* Ca<sub>5</sub>MgTe<sub>6</sub> (C2/m), Ca vacancy (V<sub>Ca</sub>), lattice site 2a (0 0 0), growth environment most favourable for its incorporation: r2SCAN+rVV10 with HSE06 band edges defect formation energy at the valence band maximum (q = +2) 1.55 eV, defect formation energy at the valence band maximum (q = -1) 2.30 eV, defect formation energy at the valence band maximum (q = -2) 2.72 eV